DFT results

Formula & System & Method & Remark & Result \\
\hline
Si(100)-(2×1), with one H on each dimer atom, carrying the product of Si-H* + Ru(cymene)(chd) → Si-Ru(cymene)(chd·H)* & reaction Ru(cymene)(chd·H)* + H2 → RuH(cymene)* + chd·H2, 1.18 nm² cell & r²SCAN+rVV10 & not checked against measurements; a lower path may exist; the precursor's own reaction is doubtful; the saddle may be that of another motion & activation barrier (from the adsorbed state) 0.99 eV; transition-state energy (relative to the separated reactants) 0.93 eV \\
TiN(111):NH (one NH in each N site of the next layer to grow) & reaction N-H* + MoOCl4 → N-MoCl4(OH)*, 0.93 nm² cell & r²SCAN+rVV10 & this method missed its lab check on barriers; crowded by its periodic images; the adsorbed molecule is an ion & activation barrier (from the adsorbed state) 1.29 eV \\
a-MoO3 surface (4.1 OH nm⁻²) representing the native oxide of molybdenum & reaction C4H10O3P* + H2 → BuPO3H2 + H* at a full inhibitor layer of butylphosphonic acid (bound by BuPO3H2 + OH* → PC4H10O3* + H2O; 3.4 per nm²), 1.46 nm² cell & rev-vdW-DF2//r²SCAN+rVV10 & r2SCAN+rVV10 missed its lab check on layers' densities and losses; from a constrained structure, not a true saddle; one patch of a glass that a learned potential made; the reference surface relaxed to a lower form & activation barrier (from the adsorbed state) 1.30 eV; transition-state energy (relative to the separated reactants) 1.22 eV \\
Si0.5Ge0.5(100)-(2×1), with one Cl on each dimer atom & reaction Cl* + Si3H8 → SiH3* + SiH2(SiH3)Cl, 1.22 nm² cell & rev-vdW-DF2//r²SCAN+rVV10 & r2SCAN+rVV10 missed its lab check on barriers; a lower path may exist; one random arrangement of the alloy & activation barrier (from the adsorbed state) 1.72 eV; transition-state energy (relative to the separated reactants) 1.41 eV \\
bare Co(0001) & reaction C6H17N2Si* → CH2* + C5H15N2Si* at a full inhibitor layer of bis(dimethylamino)dimethylsilane (bound by SiMe2(NMe2)2 → SiC6H17N2* + ½ H2; 0.7 per nm²), 1.47 nm² cell & optB88-vdW//r²SCAN+rVV10 & r2SCAN+rVV10 missed its lab check on layers' densities and losses & activation barrier 0.23 eV \\
bare cubic-phase TaN(100) with a distortion & reaction Mo(cht)(CO)3 → C10H7MoO3* + H* (by C-H scission, on the surface's metal atoms; Mo(cht)(CO)3 = tricarbonyl(cycloheptatriene)molybdenum), 1.54 nm² cell & optB88-vdW//r²SCAN+rVV10 & r2SCAN+rVV10 missed its lab check on barriers; a structure isn't fully relaxed; its electronic state is in doubt; the adsorbed molecule has a nearly broken bond; the ideal slab's distortion is peculiar to this cell & activation barrier (from the adsorbed state) 0.96 eV \\
bare copper(100) & reaction Ru(EtCp)2 → C14H17Ru* + H* (by C-H scission; Ru(EtCp)2 = bis(ethylcyclopentadienyl)ruthenium) at a full inhibitor layer of aniline (bound by aniline → C6H6N* + ½ H2; 3.9 per nm²), 1.01 nm² cell & optB88-vdW//r²SCAN+rVV10 & not checked against measurements; crowded by its periodic images & activation barrier (from the adsorbed state) 2.97 eV \\
(0001) surface of β-Si3N4 bearing 6.0 chlorine atoms and 6.0 NH groups per square nanometer & reaction Cl* + Hf(NMe2)4 → NMe2* + HfCl(NMe2)3 (Hf(NMe2)4 = tetrakis(dimethylamido)hafnium), 1.50 nm² cell & rev-vdW-DF2//r²SCAN+rVV10 & r2SCAN+rVV10 missed its lab check on barriers & activation barrier (from the adsorbed state) 2.03 eV; transition-state energy (relative to the separated reactants) 1.51 eV \\
H-passivated Ge(100)-2×1 with each dimer atom bonded to one H & reaction HfCl4 → HfCl3* + Cl*, 1.28 nm² cell & r²SCAN+rVV10 & this method missed its lab check on barriers & activation barrier (from the adsorbed state) 1.69 eV; transition-state energy (relative to the separated reactants) 1.14 eV \\
amorphous TiO2 with 4.1 OH per nm², carrying the product of O-H* + Ru(acac)3 → O-Ru(acac)2* + Hacac & reaction Ru(acac)2* + H2 → RuH(acac)* + Hacac, 1.46 nm² cell & optB88-vdW//r²SCAN+rVV10 & not checked against measurements; one patch of a glass that a learned potential made; the precursor's own reaction is doubtful; the saddle covers only part of the step & activation barrier (from the adsorbed state) 1.50 eV; transition-state energy (relative to the separated reactants) 1.37 eV \\
AlN(0001), with NH2 on three in four of the top Al atoms and NH3 on the rest, carrying the product of Ru(chd)(CO)3 → Ru(chd)(CO)2* + CO & reaction Ru(chd)(CO)2* + H2 → Ru(chd)(CO)2(H2) (which leaves the surface), 1.00 nm² cell & r²SCAN+rVV10 & not checked against measurements; a barrierless path may exist; the polar slab has an unscreened field; the surface rearranged as it relaxed & activation barrier (from the adsorbed state) 0.54 eV; transition-state energy (relative to the separated reactants) 0.15 eV \\
GaN(0001), with OH on three in four of the top Ga atoms and H2O on the rest & reaction O-H* + MoO2Cl2 → O-MoOCl2(OH)*, 1.05 nm² cell & HSE06-D3(BJ)//r²SCAN+rVV10 & r2SCAN+rVV10 missed its lab check on barriers; includes a rearrangement of the surface; other bonds change too; the polar slab has an unscreened field; the slab has a lower form & activation barrier (from the adsorbed state) 0.83 eV \\
a-Al2O3 (7.2 OH/nm²) bearing O-Ru(C6H6)(chd·H)* formed by O-H* + Ru(C6H6)(chd) → O-Ru(C6H6)(chd·H)* & reaction Ru(C6H6)(chd·H)* + H2 → Ru(chd·H)(H2)* + C6H6 (with the co-reactant's H-H bond parted), 1.11 nm² cell & rev-vdW-DF2//r²SCAN+rVV10 & not checked against measurements; a higher saddle may lie on the way; a lower path may exist; one patch of a glass that a learned potential made; the slab has a lower form & activation barrier (from the adsorbed state) 1.00 eV; transition-state energy (relative to the separated reactants) 0.89 eV \\
a-Si2N2O (NH2: 1.7 nm⁻², OH: 3.4 nm⁻², NH: 3.4 nm⁻²) & reaction N-H* + Ru(dmbd)(CO)3 → N-Ru(CO)3(dmbd·H)* (Ru(dmbd)(CO)3 = tricarbonyl(2,3-dimethylbutadiene)ruthenium), 1.18 nm² cell & optB88-vdW//r²SCAN+rVV10 & r2SCAN+rVV10 missed its lab check on barriers; a lower path may exist; its edge-sharing tetrahedra may be unusually reactive; one patch of a glass that a learned potential made; the slab has a lower form & activation barrier (from the adsorbed state) 1.98 eV; transition-state energy (relative to the separated reactants) 0.99 eV \\
amorphous-like RuO2 layer on Ru(0001) with 3.8 surface OH per nm² (modelling Ru's native oxide) & reaction O-H* + Ti(NMe2)4 → O-Ti(NMe2)3* + HNMe2 (Ti(NMe2)4 = tetrakis(dimethylamido)titanium), 1.57 nm² cell & RPBE//r²SCAN+rVV10 & r2SCAN+rVV10 missed its lab check on barriers; a structure isn't fully relaxed; includes a change of the surface's moments; includes a rearrangement of the surface; its electronic state is in doubt; one patch of a glass that a learned potential made & activation barrier (from the adsorbed state) 0.68 eV \\
a-HfO2 (6.7 OH/nm²) & reaction C5H9O2* + H2O → tBuCOOH + OH* at a full inhibitor layer of pivalic acid (bound by tBuCOOH + OH* → C5H9O2* + H2O; 3.3 per nm²), 1.19 nm² cell & HSE06-D3(BJ)//r²SCAN+rVV10 & r2SCAN+rVV10 missed its lab check on layers' densities and losses; a higher saddle may lie on the way; includes a rearrangement of the surface; one patch of a glass that a learned potential made & activation barrier (from the adsorbed state) 1.10 eV \\